First-principles data

Crystal & Space group & System & Method & Nearest-neighbor distance averaged over all atoms [Å] & Separation of the film's two opposite outermost atomic planes [Å] & Shortest nearest-neighbor distance [Å] \\
\hline
Al$_3$Ag (11$\bar{2}$0) surface & P$\bar{6}$m2, #187 & film 7.2 angstroms in thickness & GGA-PBEsol & 2.689 & 5.667 & 2.677 \\